Calculated properties

rev-vdW-DF2 predicts that AlH2(iPr-amd) adsorbed on Al/Ni-terminated NiAl(110) (iPr-amd: N,N'-diisopropylacetamidinate) (remark: this method missed its lab check) has an E_ads (negative if bound) of -2.29 eV and an E_f (vs. Al(s), CH₄(g), NH₃(g), H₂(g)) of 3.93 eV.